[CCSD(T)//ωB97X-D3(BJ)] reaction ScCl3(CO)(g) → ScCl3(g) + CO(g) (remark: not checked against measurements): bond dissociation energy at 0 K = 0.73 eV
[PBE0-D3(BJ)//ωB97X-D3(BJ)] the gas-phase dissociation RuBr4 → RuBr3 + Br (remark: not checked against measurements): bond dissociation energy at 0 K = 2.06 eV
[B2GP-PLYP-D3(BJ)//ωB97X-D3(BJ)] dissociation of MoH4 into MoH3 and H in the gas phase (remark: not checked against measurements): bond dissociation energy at 0 K = 2.40 eV
[CCSD(T)//ωB97X-D3(BJ)] dissociation of FeOCl into FeO and Cl in the gas phase (remark: not checked against measurements; some of this molecule's thresholds have a large triples correction; a ground state's spin is unsure): bond dissociation energy at 0 K = 4.19 eV
[ωB97M-V//ωB97X-D3(BJ)] gas-phase dissociation Mo(NtBu)Cl → Mo(NtBu) + Cl (remark: not checked against measurements; a ground state's spin is unsure): bond dissociation energy at 0 K = 5.00 eV
[ωB97M-V//ωB97X-D3(BJ)] the gas-phase dissociation RhCp(cod) → RhCp + cod, cod: 1,5-cyclooctadiene (remark: not checked against measurements): bond dissociation energy at 0 K = 3.38 eV
[ωB97M-V//ωB97X-D3(BJ)] gas-phase dissociation InH2(NEt2) → InH2 + NEt2 (remark: not checked against measurements): bond dissociation energy at 0 K = 2.65 eV
[CCSD(T)//ωB97X-D3(BJ)] dissociation of SiHClBr into SiHCl and Br in the gas phase (remark: not checked against measurements): bond dissociation energy at 0 K = 2.58 eV